First-principles data

Compound	Space group	Method	Formation energy [eV/atom]
monoclinic BCaFO3Ra	Cm, No. 8	r2SCAN	-3.31
tetragonal Cl10K4ORe2	I4/mmm, No. 139	r2SCAN+rVV10	-1.70
orthorhombic thallium gold sulfide (TlAuS)	Pmma, No. 51	r2SCAN+rVV10	-0.29
orthorhombic Bi3Cl2KO4	Cmcm, No. 63	r2SCAN	-1.54